Simulation summary

[r2SCAN+rVV10] HCl/In₂O₃(111) (bixbyite phase, coverage 6.8 nm⁻², clean starting surface), reaction HCl(g) → HCl(surface, split or whole), 1.78 nm² cell (remark: not checked against measurements; a rebuilt layer, which a real surface needn't reach): average reaction energy from zero to this coverage = -1.66 eV, average reaction energy from 5.1 per nm² to this coverage = -1.09 eV
[RPBE//r2SCAN+rVV10] chlorine-modified α-MoO₃(010) (1.5 O/nm² of the bare surface replaced, each by 2 Cl), reaction O(surface) + 2 HCl(g) → 2 Cl(surface) + H2O(g), 1.29 nm² cell (remark: not checked against measurements; a rebuilt layer, which a real surface needn't reach; the slab may be too thin): average reaction energy from zero to this coverage = 0.87 eV, average reaction energy from 0.8 per nm² to this coverage = 0.67 eV
[r2SCAN+rVV10] OH-covered anatase TiO₂(001) with 4.7 nm⁻² on-top OH, after one-for-one Cl-for-OH exchange of 4.7 OH nm⁻², reaction OH(surface) + HCl(g) → Cl(surface) + H2O(g), 1.28 nm² cell (remark: not checked against measurements): average reaction energy from 3.1 per nm² to this coverage = 0.06 eV
[r2SCAN+rVV10] initially bare ZrN(100) after substitution of 1.2 N per nm², each by 3 Cl, reaction N(surface) + 3/2 Cl2(g) → 3 Cl(surface) + 1/2 N2(g), 0.84 nm² cell (remark: not checked against measurements): average reaction energy from zero to this coverage = -6.80 eV
[HSE06//r2SCAN+rVV10] fluorinated monoclinic ZrO2(001), with 7.5 bridging F per nm², after replacing 5.6 O per nm² by 2 F each, reaction O(surface) + 2 HF(g) → 2 F(surface) + H2O(g), 1.07 nm² cell (remark: not checked against measurements): average reaction energy from zero to this coverage = -1.22 eV, average reaction energy from 3.7 per nm² to this coverage = -0.69 eV
[rev-vdW-DF2//r2SCAN+rVV10] N-adsorbed Nb(110) (θ = 13.0 N/nm², initially adsorbate-free surface), reaction 1/2 N2(g) → N(surface), 0.92 nm² cell (remark: r2SCAN+rVV10 missed its lab check; a rebuilt layer, which a real surface needn't reach): average reaction energy from zero to this coverage = -2.62 eV, average reaction energy from 9.8 per nm² to this coverage = -2.54 eV
[r2SCAN+rVV10] initially bare GaN(10-10), after adsorbing 6.1 Cl per nm², reaction HCl(g) → Cl(surface) + 1/2 H2(g), 0.99 nm² cell (remark: not checked against measurements; a rebuilt layer, which a real surface needn't reach): average reaction energy from zero to this coverage = -0.67 eV
[RPBE//r2SCAN+rVV10] Cl-adsorbed Rh(111) (θ = 4.0 Cl/nm², initially adsorbate-free surface), reaction 1/2 Cl2(g) → Cl(surface), 0.75 nm² cell (remark: r2SCAN+rVV10 missed its lab check; r2SCAN+rVV10's magnetism here may be an artefact): average reaction energy from zero to this coverage = -1.62 eV, average reaction energy from 1.3 per nm² to this coverage = -1.60 eV
[HSE06//r2SCAN+rVV10] Ge(111) bearing one H per top Ge atom, following adsorption of 4.8 HCl per nm², reaction HCl(g) → HCl(surface, split or whole), 1.25 nm² cell (remark: r2SCAN+rVV10 missed its lab check on metals; a rebuilt layer, which a real surface needn't reach): average reaction energy from zero to this coverage = -0.10 eV, average reaction energy from 3.2 per nm² to this coverage = -0.11 eV
[HSE06//r2SCAN+rVV10] m-WO₃(001), clean before modification, with 0.9 O nm⁻² converted to 2 F each, reaction O(surface) + 2 HF(g) → 2 F(surface) + H2O(g), 1.08 nm² cell (remark: not checked against measurements): average reaction energy from zero to this coverage = -0.61 eV
[HSE06//r2SCAN+rVV10] O adsorbed on clean GaAs(110), coverage 26.6 nm⁻², reaction O(g) → O(surface), 1.35 nm² cell (remark: r2SCAN+rVV10 missed its lab check on metals; a rebuilt layer, which a real surface needn't reach): average reaction energy from zero to this coverage = -4.95 eV
[rev-vdW-DF2//r2SCAN+rVV10] 1.9 Br/nm² adsorbed on the initially bare 4H-SiC (112̄0) surface, reaction Br(g) → Br(surface), 1.07 nm² cell (remark: r2SCAN+rVV10 missed its lab check on metals): average reaction energy from zero to this coverage = -3.07 eV
[RPBE//r2SCAN+rVV10] S-adsorbed Mo(211) (θ = 2.1 S/nm², initially adsorbate-free surface), reaction H2S(g) → S(surface) + H2(g), 0.97 nm² cell (remark: r2SCAN+rVV10 missed its lab check; r2SCAN+rVV10's magnetism here may be an artefact): average reaction energy from zero to this coverage = -2.30 eV
[rev-vdW-DF2//r2SCAN+rVV10] initially bare hexagonal La2O3(0001), after adsorbing 7.5 HF per nm², reaction HF(g) → HF(surface, split or whole), 1.20 nm² cell (remark: not checked against measurements; a rebuilt layer, which a real surface needn't reach): average reaction energy from zero to this coverage = -2.39 eV, average reaction energy from 5.8 per nm² to this coverage = -2.61 eV
[rev-vdW-DF2//r2SCAN+rVV10] restructured clean m-HfO₂(001) after adsorption of 11.4 HBr molecules per nm², reaction HBr(g) → HBr(surface, split or whole), 1.05 nm² cell (remark: not checked against measurements; a rebuilt layer, which a real surface needn't reach): average reaction energy from zero to this coverage = -1.08 eV, average reaction energy from 8.5 per nm² to this coverage = -0.53 eV
[r2SCAN+rVV10] HF-adsorbed β-Si₃N₄(0001) (rearranged, initially clean, 2.7 molecules/nm²), reaction HF(g) → HF(surface, split or whole), 1.50 nm² cell (remark: not checked against measurements; a rebuilt layer, which a real surface needn't reach; its edge-sharing tetrahedra may be unusually reactive): average reaction energy from zero to this coverage = -4.17 eV, average reaction energy from 1.3 per nm² to this coverage = -4.01 eV
[r2SCAN+rVV10] HBr/Y₂O₃(111) (bixbyite phase, coverage 4.6 nm⁻², clean starting surface), reaction HBr(g) → HBr(surface, split or whole), 1.94 nm² cell (remark: not checked against measurements; a rebuilt layer, which a real surface needn't reach): average reaction energy from zero to this coverage = -2.69 eV, average reaction energy from 3.1 per nm² to this coverage = -2.11 eV
[rev-vdW-DF2//r2SCAN+rVV10] initially bare Ir(100), after adsorbing 0.9 I per nm², reaction HI(g) → I(surface) + 1/2 H2(g), 1.18 nm² cell (remark: r2SCAN+rVV10 missed its lab check): average reaction energy from zero to this coverage = -2.42 eV
[RPBE//r2SCAN+rVV10] N-covered CoSi₂(111), Si-Co-Si trilayer terminated (3.6 N per nm², starting from the bare surface), reaction NH3(g) → N(surface) + 3/2 H2(g), 1.10 nm² cell (remark: not checked against measurements; a rebuilt layer, which a real surface needn't reach; this coverage is unstable against its neighbours, or a lower structure was missed): average reaction energy from zero to this coverage = 0.95 eV
[rev-vdW-DF2//r2SCAN+rVV10] Br-adsorbed Pd(111) (θ = 15.3 Br/nm², initially adsorbate-free surface), reaction 1/2 Br2(g) → Br(surface), 0.79 nm² cell (remark: r2SCAN+rVV10 missed its lab check; a rebuilt layer, which a real surface needn't reach; its electronic state is in doubt; r2SCAN+rVV10's magnetism here may be an artefact): average reaction energy from zero to this coverage = -0.98 eV, average reaction energy from 11.5 per nm² to this coverage = -0.47 eV
[r2SCAN+rVV10] diamond(100)-(2×1), with one H on each dimer atom, after replacing 4.0 H per nm² by Br, reaction H(surface) + 1/2 Br2(g) → Br(surface) + 1/2 H2(g), 1.01 nm² cell (remark: this method missed its lab check on metals): average reaction energy from zero to this coverage = 0.04 eV
[r2SCAN+rVV10] HBr-covered Cu₂O(111) (2.4 HBr/nm², initially bare), reaction HBr(g) → HBr(surface, split or whole), 1.24 nm² cell (remark: not checked against measurements; a rebuilt layer, which a real surface needn't reach): average reaction energy from zero to this coverage = -2.32 eV, average reaction energy from 0.8 per nm² to this coverage = -2.22 eV
[rev-vdW-DF2//r2SCAN+rVV10] F-adsorbed W(100) (θ = 20.0 F/nm², initially adsorbate-free surface), reaction 1/2 F2(g) → F(surface), 0.80 nm² cell (remark: r2SCAN+rVV10 missed its lab check; a rebuilt layer, which a real surface needn't reach; r2SCAN+rVV10's magnetism here may be an artefact): average reaction energy from zero to this coverage = -3.82 eV, average reaction energy from 15.0 per nm² to this coverage = -2.75 eV
[r2SCAN+rVV10] initially bare Ta(110), after adsorbing 9.8 Cl per nm², reaction HCl(g) → Cl(surface) + 1/2 H2(g), 0.92 nm² cell (remark: this method missed its lab check): average reaction energy from zero to this coverage = -2.44 eV